1. Mn₃FeAs₂ (No. 115): r²SCAN ΔHf -0.35 eV per atom
2. Tl₂HgSiTe₄ (No. 125): r2SCAN+rVV10 ΔHf -0.23 eV per atom
3. AgInF₄ (No. 119): GGA-PBE ΔHf -1.98 eV per atom
4. LiBe₃O₂F₃ (No. 119): r²SCAN ΔHf -3.13 eV per atom
5. V₂MoB₆ (No. 166): GGA-PBE ΔHf -0.64 eV per atom
6. CrF4 (I41md): r2SCAN+U ΔHf -2.60 eV per atom; vs experiment: CrF4 (phase not stated): formation enthalpy -1199.5 kJ/mol (298 K)
7. Ca₄Rh₉Pb₃B₂ (No. 187): r²SCAN ΔHf -0.45 eV per atom
8. RbTl2InF6 (R-3): HSE ΔHf -2.39 eV per atom
9. Ca₂CrOsO₆ (No. 148): r²SCAN ΔHf -2.42 eV per atom
10. AcNbO₄ (No. 88): PBE0 ΔHf -3.29 eV per atom
11. Ba₂LaTaO₆ (No. 14): r²SCAN ΔHf -3.38 eV per atom
12. RhTeBr (No. 10): r2SCAN+rVV10 ΔHf -0.30 eV per atom
13. Ni4CuAl8 (R-3m): r²SCAN ΔHf -0.53 eV per atom
14. NaClF₂ (No. 12): r²SCAN ΔHf -1.74 eV per atom
15. Rb₄HfS₄ (No. 114): GGA-PBE ΔHf -1.37 eV per atom
16. Ba5Ti3O11 (Imm2): r²SCAN ΔHf -3.26 eV per atom
17. Li₇P₅ (No. 121): LAK ΔHf -0.64 eV per atom
18. Li5Nd3C2 (P4/mmm): r2SCAN+rVV10 ΔHf -0.09 eV per atom
19. Rb2NaCuCl6 (P-3m1): r2SCAN+rVV10 ΔHf -1.62 eV per atom
20. Ti₂NiIr (No. 225): r²SCAN ΔHf -0.67 eV per atom
21. Sr2SeCl2 (P-3m1): r2SCAN+rVV10 ΔHf -2.68 eV per atom
22. CsCaBi (No. 62): r2SCAN+rVV10 ΔHf -0.87 eV per atom
23. SrCuAu (No. 187): r²SCAN ΔHf -0.48 eV per atom
24. AlCrO₃ (No. 148): r2SCAN+U ΔHf -2.87 eV per atom